Ni$_{2}$Mn$_{3}$TiP$_{6}$O$_{24}$ (space group P1)
functional: r2SCAN+U
bulk over shear modulus: 2.67
longitudinal sound speed: 7.77 km/s
transverse sound speed: 3.89 km/s
mean sound speed: 4.36 km/s
Debye temperature: 570 K
minimum lattice thermal conductivity: 1.7 W/(m K)

Al$_{2}$Ag$_{5}$ (space group C2/c)
functional: r2SCAN
remark: metallic, and in good metals electrons carry most of the heat
bulk over shear modulus: 3.33
longitudinal sound speed: 4.22 km/s
transverse sound speed: 1.96 km/s
mean sound speed: 2.20 km/s
Debye temperature: 257 K
minimum lattice thermal conductivity: 0.70 W/(m K)

ZrSc$_{2}$Ag$_{2}$S$_{6}$ (space group P$\bar{3}$1m)
functional: r2SCAN
bulk over shear modulus: 3.16
longitudinal sound speed: 4.66 km/s
transverse sound speed: 2.20 km/s
mean sound speed: 2.47 km/s
Debye temperature: 268 K
minimum lattice thermal conductivity: 0.67 W/(m K)

SnCdMgO$_{4}$ (space group Imma)
functional: r2SCAN
bulk over shear modulus: 2.74
longitudinal sound speed: 5.94 km/s
transverse sound speed: 2.94 km/s
mean sound speed: 3.30 km/s
Debye temperature: 422 K
minimum lattice thermal conductivity: 1.2 W/(m K)

Ga$_{8}$Ag$_{3}$Y$_{3}$ (space group Immm)
functional: r2SCAN
remark: metallic, and in good metals electrons carry most of the heat
bulk over shear modulus: 1.76
longitudinal sound speed: 4.63 km/s
transverse sound speed: 2.63 km/s
mean sound speed: 2.93 km/s
Debye temperature: 328 K
minimum lattice thermal conductivity: 0.78 W/(m K)

Gd3Y5O12 (space group P1)
functional: r2SCAN
bulk over shear modulus: 2.32
longitudinal sound speed: 6.17 km/s
transverse sound speed: 3.23 km/s
mean sound speed: 3.61 km/s
Debye temperature: 434 K
minimum lattice thermal conductivity: 1.1 W/(m K)

Mg$_{17}$La$_{2}$ (space group R$\bar{3}$m)
functional: r2SCAN
remark: metallic, and in good metals electrons carry most of the heat
bulk over shear modulus: 1.27
longitudinal sound speed: 5.81 km/s
transverse sound speed: 3.60 km/s
mean sound speed: 3.97 km/s
Debye temperature: 405 K
minimum lattice thermal conductivity: 0.85 W/(m K)

Sn$_{2}$Ni$_{3}$Sc$_{2}$ (space group R3m)
functional: r2SCAN
remark: metallic, and in good metals electrons carry most of the heat
bulk over shear modulus: 2.06
longitudinal sound speed: 5.28 km/s
transverse sound speed: 2.86 km/s
mean sound speed: 3.19 km/s
Debye temperature: 372 K
minimum lattice thermal conductivity: 0.94 W/(m K)